HCOOH* decomposition to COOH* and H* on the (211) face of iridium carrying 1.6 acetylacetonate groups per square nanometer, 1.82 nm² cell, acac: acetylacetonate by rev-vdW-DF2 (remark: the layer has a lower arrangement that the search missed; counts from the reactant's rearranged layer; the top may be too high, as its layer is in a higher form than the reactant's; the search may have missed a lower arrangement of the layer) -> TS C···H distance (bond cleavage) 1.20 Å, magnitude of the TS imaginary frequency with the slab atoms held fixed 225 cm-1, net Bader charge of the adsorbate at the transition state -0.30 e, ZPE correction to the forward barrier -0.09 eV
step in which adsorbed CH2CHCHO and adsorbed O react to give adsorbed CH2CHCO and adsorbed OH on Ni(111) by rev-vdW-DF2 -> TS C···H distance (bond cleavage) 1.48 Å, length of the forming H-O bond in the transition state 1.31 Å, magnitude of the TS imaginary frequency with the slab atoms held fixed 1636 cm-1, net Bader charge of the adsorbate at the transition state -1.33 e, ZPE correction to the forward barrier -0.21 eV